| crystal | symmetry | method | result |
|---|---|---|---|
| trigonal ordered Si₀.₅Ge₀.₅ | P3m1, No. 156 | DFT-LDA | single-crystal elastic constant C33 202.7 GPa; single-crystal elastic constant C44 47.82 GPa |
| ZnCl2 | R-3m | DFT-LDA | single-crystal elastic constant C33 37.66 GPa; single-crystal elastic constant C44 7.55 GPa; ν (Hill average) 0.293 |
| trigonal GaAl₂N₃ | P3m1, No. 156 | GGA-PBEsol | single-crystal elastic constant C33 424.4 GPa; single-crystal elastic constant C44 98.01 GPa; ν (Hill average) 0.258; Vickers hardness (empirical model) 17.27 GPa; longitudinal wave velocity of the polycrystalline aggregate 9.072 km s⁻¹; aggregate shear-wave velocity VS 5.184 km s⁻¹ |
| HfSeS | P-3m1 | vdW-DF-C09 | single-crystal elastic constant C33 50.63 GPa; single-crystal elastic constant C44 15.99 GPa; ν (Hill average) 0.210 |